Calculated properties

H-covered Si(111) with one adatom bound to each topmost Si, etch step (*Si)SiHCl2 + HF(g) → *SiH + SiHCl2F(g) (HF breaking the last Si-Si back bond), 1.15 nm² cell / HSE06-D3(BJ)//r2SCAN+rVV10 (remark: its k-points omit Γ, so the gap may be too wide) / lowest unoccupied level of the slab (after the step, with any gaseous product gone, relative to vacuum): -3.42 eV